Calculated properties

We ran OFR2 on the hafnium tantalum tungsten silicide HfTaW₂Si₂ in Fmm2, No. 42 and found that its formation enthalpy is -0.4 eV atom⁻¹.
When the gold indium antimonide AuInSb₂ in P4/mmm, No. 123 is calculated with r2SCAN, the mass density is 8.884 g/cm3, the average distance from each atom to its closest neighbor is 3.075 Å, the cell length a is 3.726 Å, the cell length c is 7.474 Å and the average Sb-site bond length (13 nearest neighbors) is 3.369 Å.
When Rb₃TeF in Pm-3m, No. 221 (biaxially strained by +2% in the (001) plane) is calculated with PBEsol (remark: without LO-TO splitting), the maximum zone-center phonon frequency (no LO-TO splitting) is 201 1/cm.
We ran MACE-MPA-0 (machine-learned potential) on the Cs-Au-Ag compound Cs₄Au₃Ag in Pmm2, No. 25 and found that its cell volume per atom is 44 Å³ per atom.
We ran PBEsol on the scandium indium gallium nitride Sc₂InGaN₄ in R3m, No. 160 and found that its formation enthalpy is -1.0 eV atom⁻¹.
When ZnCd3S2Se2 in R3m is calculated with HSE06, the theoretical Eg^dir is 0.650 eV.
We ran sX-LDA on ScBr2I in C2/m and found that its cell volume per atom is 32 Å³ per atom.
When the lanthanum copper germanide La₂CuGe in Fm-3m, No. 225 is calculated with mBEEF, the cell volume per atom is 25 Å³ per atom.
We ran r2SCAN on CaSF in C2/m, No. 12 and found that its formation enthalpy is -2.9 eV atom⁻¹.
We ran r2SCAN+SOC on Sc₆Bi₂SbS₃ in C2/m, No. 12 and found that its cell volume per atom is 22 Å³ per atom.
When InGa₂SbAs₂ in Imm2, No. 44 is calculated with LDA (remark: without LO-TO splitting), the maximum zone-center phonon frequency (no LO-TO splitting) is 249 1/cm.
We ran optB86b-vdW on Hg2Sn2Bi3As in C2 (remark: doubtful: it includes the strain energy of another functional's geometry) and found that its enthalpy of mixing ΔH_mix from the I-42d end members HgSnAs₂ and HgSnBi₂ is -14.62 meV/atom.